Computed values

r²SCAN+rVV10 gives SiAs4S8 [F-43m] a V/N of 21.8 Å³ per atom. r2SCAN predicts that Co1 Pu3 [#63] has a bulk modulus B_0 of 46 GPa.